Calculated properties

Task: estimate the HSE06 result for Rb3La3NpO8 [R-3m].
Answer: calculated band gap 3.13 eV

Q: What does r2SCAN give for SrPt8P2 [C2/m]?
A: The bulk modulus is 190 GPa.

Task: estimate the r2SCAN result for Hf3Al3C [Fd-3m].
Answer: plasma frequency 2.36 eV, rms Fermi velocity 2.28 ×10⁵ m/s and resistivity times mean free path 22.4 ×10⁻¹⁶ Ω m²

Task: estimate the r2SCAN result for Sr2Pd4InGa3 [P-4m2].
Answer: mean Bader charge (Sr) 1.42 e, mean Bader charge (Pd) -0.91 e, mean Bader charge (In) 0.28 e and mean Bader charge (Ga) 0.17 e

Q: What does r2SCAN give for Nb5O12F [Pmma]?
A: The distance to the next valence band is 0.00 eV.

Task: estimate the r2SCAN result for Ba6MgIn3 [P2_1/m].
Answer: nearest neighbours (Ba–In) 3.50 Å, nearest neighbours (Ba–Ba) 3.72 Å and nearest neighbours (Ba–Mg) 3.73 Å

Q: What does r2SCAN give for La3PtCu [P-1]?
A: The magnetisation is 0.021 T and the spin polarisation at Fermi level is 19 %.

Task: estimate the r2SCAN result for Sc3RuRh2 [P4/mmm].
Answer: interband ε2 (0.5 eV) 80, interband ε2 (0.75 eV) 49, interband ε2 (1 eV) 34, interband ε2 (1.25 eV) 23, interband ε2 (1.5 eV) 17 and interband ε2 (2 eV) 10